At the r2SCAN+rVV10 level, ZrO₂ in the monoclinic P21/c phase, Al substituting on 6.25% of cation sites and H on 3.12% of anion sites (unstressed, disorder represented by a single Zr₃₀Al₂O₆₂H₂ quasirandom cell) shows an average low-frequency dielectric constant at constant strain of 19.1, a lowest principal static dielectric constant at constant strain of 15.9, an intermediate principal value of the clamped static dielectric tensor of 19.7 and a maximum principal value of the clamped static dielectric tensor (constant strain) of 21.6.

At the PBEsol on r2SCAN geometries level, an extra Ga atom in amorphous HfO2 (charge +3, Fermi level at mid-gap, mean over cells' lowest sites) (remark: not checked against measurements; a learned potential made the glass) shows a solution energy with bulk gallium as the reference state of -0.38 eV and an E_sol vs. isolated Ga atom of -3.45 eV.

According to r2SCAN on r2SCAN+rVV10 geometries, an unsupported (110) slab of rutile GeO₂ (space group P42/mnm) containing 6 cation layers (bare 2×1 supercell of 36 Å² with 1 Hf substituting for Ge, dopants in the surface cation layer) (remark: not checked against measurements) has a solution energy (taking up monoclinic HfO2 and giving off rutile GeO2) of 1.314 eV per Hf and a doping-induced change in the vacuum level difference (dopant-side surface minus opposite surface) of -0.24 eV.

According to PBE0-D3(BJ) on r2SCAN+rVV10 geometries, the reaction Si-N + HBr → Si-Br + H-N of one molecule with one Si-N bond in silicon-rich hydrogenated amorphous silicon nitride (SiN:H) with 13% H (modelled as Si52N56H16) (mean over 3 typical bonds) (remark: the same calculation in r2SCAN+rVV10 missed its lab check on reaction energies; the glass is a bond-switching model; many such bonds gave no path; at some sites the attacked bond doesn't fully break) has a reaction energy ΔE referenced to the isolated molecule and the bare glass, negative if favorable of -0.18 eV.

At the r2SCAN level, yttrium interstitial in amorphous La₂O₃ (q = +3, ensemble mean over amorphous models, lowest-energy site in each) (remark: this method missed its lab check; a learned potential made the glass) shows a separation of the yttrium atom from its closest neighbor of 2.20 Å.

At the HISS level, a V_O + H + F complex near the a-HfO₂/a-SiO₂ interface (z = 1.2 Å into amorphous HfO₂, with z = 0 at interface 1) (remark: one site in one model; a nearby site is lower; a lower state of another sort isn't counted; a lower structure may be missing; not checked against measurements) shows an E_bind (free H and F atom reference, >0 = bound), q = +2 in both initial and final states of 8.20 eV, an atomic binding energy of H plus F (positive if bound), E_F at the VBM of amorphous HfO₂ of 8.20 eV and a binding energy of one H and one F atom with respect to free atoms, positive for bound, Fermi level at the middle of the amorphous HfO₂ band gap of 8.20 eV.

At the r2SCAN+rVV10 level, a 3-atom Sn cluster on the bare GaAs(110) surface (energetically best mounded or standing shape) shows a minimum intra-cluster Sn-Sn bond length of 2.83 Å, a shortest distance to a surface Ga atom of 2.79 Å, a Q_Bader of the cluster of 0.37 e, a sum of the Hirshfeld spin moments of the cluster atoms of 0.1 μB and an adhesion energy of the cluster to the support, without cluster relaxation energy (positive = attractive) of 2.38 eV.

According to LAK on r2SCAN geometries, an In atom (bonded to 5 O; 3.88 Å from the defect) at interstitial H (charge +1; as a hydroxyl; nearest metals Zn at 2.3 Å, In at 2.6 Å, Ga at 2.8 Å, Zn at 2.9 Å and Ga at 2.9 Å) in amorphous In-Ga-Zn-O (In:Ga:Zn = 1:3:2) (remark: such values missed their lab check, which had only other elements; a learned potential made the glass; includes a lasting rearrangement of the glass; the sign means little, as η is near 1) has a ¹¹⁵In quadrupole coupling C_Q (eQV_zz/h) of -192 MHz.

According to B3LYP-D4/C-PCM with no outer waters, aqueous [Mn(C6H5O2)(H2O)4]⁺ (octahedral, sextet, ligand bound by 1 phenolic O and 1 phenolic OH, protonated at coordinated phenolic O; ligand, in any protonation state: catecholate) has a r(Mn–O_phenolic) of 2.056 Å, a bond length from Mn to the ligand's phenolic OH of 2.288 Å, a distance from Mn to the nearest coordinated water oxygen of 2.209 Å and a Mn–H2O bond length (max) of 2.253 Å.

According to HSE06, the Hf–C complex (Hf_Si–C_Si) in β-trisilicon tetranitride (charge -1, spin 1/2, about Cs symmetry, nucleus: Si with 4 N at 1.73 to 1.78 Å, 2.89 Å from the atom with the most spin, mean of 2 alike) has a spin density integrated over the atom's Voronoi cell of 0.023 electrons, a site-projected net spin of s character (PAW sphere) of 0.005 electrons, a l = 1 component of the spin population in the atom's PAW sphere of 0.008 electrons and a N_d↑ − N_d↓ in the atom's PAW sphere of 0.004 electrons.

At the r2SCAN+rVV10 + harmonic transition-state theory level, an O vacancy near the interface of amorphous SiO2 on monolayer MoS2 (3.2 Å into the amorphous SiO2 from interface 1, total charge 0, reaction: Si-Si + H2O → Si-OH + H-Si) (remark: one path at one site in one model; an end point may not be fully relaxed; may include a change elsewhere in the stack; the reactants have a lower arrangement; only H's modes are counted, with one too many at the saddle; no tunnelling; not checked against measurements) shows a KIE (k_H/k_D) of the forward reaction at 125 °C of 1.6 and a KIE (k_H/k_D) of the forward reaction at 400 °C of 1.3.

At the rev-vdW-DF2 level, the reaction Ir(EtCp)(chd)* → Ir(cyclo[CH2CHCHCHCHCH])(EtCp)* + H* on Ir(111) precovered with 5.0 O per nm² (1.61 nm² cell, chd: 1,3-cyclohexadiene) (remark: this method missed its lab check on clean surfaces' barriers; any barrier to entering the layer is left out) shows an E_a,app (from the gas-phase reactant) of -0.81 eV.

According to harmonic transition-state theory on rev-vdW-DF2, the elementary step H₂O* → OH* + H* on CH₂CHCH₂-covered Rh(111) with 3.0 preadsorbed CH₂CHCH₂ per nm² (slab area 1.01 × 10⁻¹⁴ cm² per cell) (remark: this method missed its lab check on clean surfaces' barriers) has a log10 of the rate constant of the forward reaction in s⁻¹ at 200 °C of 5.4, a log10 of the rate constant of the forward reaction in s⁻¹ at 300 °C of 6.5, a log10 of the rate constant of the forward reaction in s⁻¹ at 400 °C of 7.2, a log10 of the reverse rate constant in s⁻¹ at 300 °C, per site at unit coverages of 6.6 and a log10(s_r) at 300 °C, with s_r the reactive sticking coefficient without blocking by the layer of -5.1.

At the r2SCAN+rVV10 level, an MFM capacitor at V = 0 (film: Pca21 Hf₀.₅Zr₀.₅O₂ (001), both electrodes: TiN (111) with Ti termination) (8 cation planes thick, ordered alloy, rock-salt TiN strained to fit the film, abrupt single-domain model, polarization counted from cubic fluorite, with Zr in place of all the outermost cations at its top interface, polarized away from the top interface) (remark: not checked against measurements; the film became distorted at an interface) shows a film-center-to-bulk ratio of out-of-plane polarization of 89 %.

At the HSE06 level, C on N's site next to a vacancy of Al in wurtzite AlN (P63mc) (net spin 1 μB at charge +3 and 0 μB at charge +2) (remark: it has rearranged away from the named sites; the same atoms are lower as another defect; an unsure charge correction; such energies were too low in their lab check) shows a vertical optical emission energy, conduction band to defect, charge +3 before capture of 3.45 eV, an optical ionization energy (vertical) for electron detrapping from charge +2 of 5.52 eV, a vertical emission energy for radiative hole capture at charge state +2 of 0.07 eV and a vertical valence-band-to-defect transition energy, initial charge +3 of 2.15 eV.

According to HSE06, a C dangling bond (backed by three C, a C on a Si site of the top layer) with added SH near the interface of SiO2 on the polar faces of 4H-SiC (model 4) (1.1 Å from the SiO₂/4H-SiC(0001) Si-face interface (interface 1), on the 4H-SiC side) (remark: one site in one model; the passivant also bonds to other atoms; its rebonding leaves an atom further out short of a bond; its depth differs with its charge) has a net magnetic moment (spin only) in charge state +2 of 0.00 μB.